- free-standing (101) slab of polar orthorhombic (Pca21) ZrO2 with 4 cation layers, polar axis along c, 1×2 supercell, 1 O²⁻ transferred from the negative to the positive surface per 74 Å²: PBEsol on r2SCAN+rVV10 geometries (remark: not checked against measurements; the bare film is only metastable; it may have no barrier to the lower form; only metastable) energy change relative to the bare film per pair of surface charges added (negative = favorable) -0.273 eV
- T-phase (P42/nmc) Hf0.5Zr0.5O2 (110) film with 8 layers of metal ions and vacuum on both sides, 3.6 x 3.6 x 5.2 Å reference cell for hkl, interleaved Hf and Zr planes, top and bottom surfaces each with 2 H2O adsorbed per 26 Å² cell: PBEsol on r2SCAN+rVV10 geometries (remark: the same calculation in r2SCAN+rVV10 missed its lab check; the bare film is only metastable; it may have no barrier to the lower form; only metastable) binding energy per adsorbed H2O relative to the pristine film (negative for favorable binding) -1.670 eV
- T-phase (P42/nmc) HfO2 (112) film with 8 layers of metal ions and vacuum on both sides, 3 adsorbed HF per face per 36 Å² surface unit cell, indices based on a 3.6 × 3.6 × 5.2 Å unit cell: PBEsol on r2SCAN+rVV10 geometries (remark: not checked against measurements; the bare film is only metastable; it may have no barrier to the lower form; only metastable) binding energy per adsorbed HF relative to the pristine film (negative for favorable binding) -2.013 eV